[optB88-vdW on rev-vdW-DF2 geometries] bare Mo(110), ordered monolayer of the thiol C10H5F17S (R-SH → RS* + ½ H2, R = 1H,1H,2H,2H-perfluorodecyl), 2.86 molecules per nm², 1 per cell (remark: not checked against measurements): reaction energy per molecule (from the uncoated surface and the gas, negative if favourable) = -3.58 eV
[r²SCAN on r²SCAN+rVV10 geometries] vitreous SiO2, reaction Si-O + HBr → Si-Br + H-O of one molecule with one Si-O bond, for one representative 1.62 Å Si–O bond, attacked Si coordinated by 4 O, leaving O by 2 Si, Si–O–Si angle 128° (remark: not checked against measurements; a learned potential made the glass): energy of the molecule beside the bond before it reacts (relative to the free gas and the empty glass) = 0.98 eV